r²SCAN+U run on tetragonal Mn3Ta2O8 (manganese tantalum oxide) in I41/a finished: mean Bader charge (Mn) = 1.55 e, mean Bader charge (Ta) = 3.02 e, mean Bader charge (O) = -1.34 e
r2SCAN run on monoclinic Y2CoSb (yttrium cobalt antimonide) in P21/m finished: mean Bader charge (Y) = 1.55 e, mean Bader charge (Co) = -1.46 e, mean Bader charge (Sb) = -1.64 e
r2SCAN run on hexagonal Sr-Y-Zn compound SrY2Zn6 in P6/mmm finished: mean Bader charge (Sr) = 1.30 e, mean Bader charge (Y) = 1.64 e, mean Bader charge (Zn) = -0.76 e
r²SCAN+rVV10 run on monoclinic ThI2Cl2 in C2/m finished: mean Bader charge (Th) = 2.44 e, mean Bader charge (I) = -0.54 e, mean Bader charge (Cl) = -0.68 e
r²SCAN+rVV10 run on triclinic C13H16I2N4O in P-1 finished: mean Bader charge (C) = 0.42 e, mean Bader charge (H) = 0.16 e, mean Bader charge (O) = -1.24 e, mean Bader charge (N) = -1.34 e, mean Bader charge (I) = -0.69 e
r2SCAN run on monoclinic Na2Ba2B10O17(OH)2 in C2 finished: mean Bader charge (Na) = 0.90 e, mean Bader charge (Ba) = 1.67 e, mean Bader charge (H) = 0.63 e, mean Bader charge (B) = 2.43 e, mean Bader charge (O) = -1.62 e
r2SCAN run on tetragonal ScCoRuSi2 (scandium cobalt ruthenium silicide) in I-4m2 finished: mean Bader charge (Sc) = 1.67 e, mean Bader charge (Co) = -0.51 e, mean Bader charge (Ru) = -1.59 e, mean Bader charge (Si) = 0.22 e
r2SCAN run on ZrTi6Ge4 in R-3m finished: mean Bader charge (Zr) = 1.48 e, mean Bader charge (Ti) = 0.90 e, mean Bader charge (Ge) = -1.73 e
r2SCAN run on rhombohedral Tl3ZrF7 (thallium zirconium fluoride) in R3m finished: mean Bader charge (Tl) = 0.88 e, mean Bader charge (Zr) = 2.87 e, mean Bader charge (F) = -0.79 e
r2SCAN run on tetragonal Fe5Ga2Si (iron gallium silicide) in I4/mmm finished: mean Bader charge (Fe) = 0.12 e, mean Bader charge (Ga) = -0.11 e, mean Bader charge (Si) = -0.36 e
r2SCAN run on rhombohedral Sr2Pt3Ge (strontium platinum germanide) in R-3m finished: mean Bader charge (Sr) = 1.35 e, mean Bader charge (Pt) = -0.91 e, mean Bader charge (Ge) = 0.03 e
r²SCAN+rVV10 run on monoclinic TiTaTe4 (titanium tantalum telluride) in C2/m finished: mean Bader charge (Ti) = 1.45 e, mean Bader charge (Ta) = 1.37 e, mean Bader charge (Te) = -0.70 e
r²SCAN+rVV10 run on AsHSe2 in P-1 finished: mean Bader charge (As) = 0.56 e, mean Bader charge (H) = -0.05 e, mean Bader charge (Se) = -0.25 e
r2SCAN run on Ru2Pt in P-3m1 finished: mean Bader charge (Ru) = 0.14 e, mean Bader charge (Pt) = -0.28 e
r2SCAN run on tetragonal ordered Rb0.25Na0.75Li3SiO4 in I4/m finished: mean Bader charge (Rb) = 0.84 e, mean Bader charge (Na) = 0.88 e, mean Bader charge (Li) = 0.89 e, mean Bader charge (Si) = 3.29 e, mean Bader charge (O) = -1.71 e
r2SCAN run on tetragonal CaZrAs (calcium zirconium arsenide) in I4/mmm finished: mean Bader charge (Ca) = 1.35 e, mean Bader charge (Zr) = 0.63 e, mean Bader charge (As) = -1.98 e
r2SCAN run on orthorhombic Rh2ZrGe (rhodium zirconium germanide) in Cmcm finished: mean Bader charge (Rh) = -0.87 e, mean Bader charge (Zr) = 1.73 e, mean Bader charge (Ge) = 0.00 e
r2SCAN run on trigonal TlSrIO6 in P312 finished: mean Bader charge (Tl) = 1.68 e, mean Bader charge (Sr) = 1.72 e, mean Bader charge (I) = 3.62 e, mean Bader charge (O) = -1.17 e
r2SCAN run on tetragonal BaNiSi3 (barium nickel silicide) in I4mm finished: mean Bader charge (Ba) = 1.17 e, mean Bader charge (Ni) = -0.55 e, mean Bader charge (Si) = -0.21 e
r²SCAN+U run on trigonal La3Ga2CrO9 (lanthanum gallium chromium oxide) in P-3m1 finished: mean Bader charge (La) = 2.17 e, mean Bader charge (Ga) = 2.03 e, mean Bader charge (Cr) = 1.86 e, mean Bader charge (O) = -1.38 e
r2SCAN run on Nb2Mn5AlB2 in P4/mbm finished: mean Bader charge (Nb) = 1.07 e, mean Bader charge (Mn) = -0.16 e, mean Bader charge (Al) = 0.85 e, mean Bader charge (B) = -1.10 e
r²SCAN+U run on CeOF in P4/nmm finished: mean Bader charge (Ce) = 2.19 e, mean Bader charge (O) = -1.35 e, mean Bader charge (F) = -0.84 e
r2SCAN run on CrCoRh in Cmcm finished: mean Bader charge (Cr) = 0.77 e, mean Bader charge (Co) = 0.06 e, mean Bader charge (Rh) = -0.83 e
r2SCAN run on cubic Sr2TmReO6 (strontium thulium rhenium oxide) in Fm-3m finished: mean Bader charge (Sr) = 1.64 e, mean Bader charge (Tm) = 2.14 e, mean Bader charge (Re) = 2.59 e, mean Bader charge (O) = -1.34 e